First-principles data

We ran GGA-PBEsol on UIr (P21/c) and found that its shortest U nearest-neighbour distance is 2.679 angstrom and its longest U–neighbour distance in the first coordination sphere is 2.982 angstrom.